Simulation summary

We ran DFT-r2SCAN on Pt5Rh2Ni (space group Fmmm, #69) and found that its saturation magnetization is 0.51 T and its spin polarization at the Fermi level is -13 %.

When ThCo5 (space group P6/mmm) is calculated with DFT-r2SCAN, the saturation magnetization is 0.96 T and the spin polarization at the Fermi level is -72 %. Experimentally, it has a saturation moment per atom of 0.783 μB (0 K).

We ran DFT-r2SCAN on InFe2Sc6 (space group Immm, #71) and found that its saturation magnetization is 0.082 T and its spin polarization at the Fermi level is -5 %.

When Ga3Ru4Cr (space group I4/mmm, #139) is calculated with DFT-r2SCAN, the saturation magnetization is 0.15 T and the spin polarization at the Fermi level is 49 %.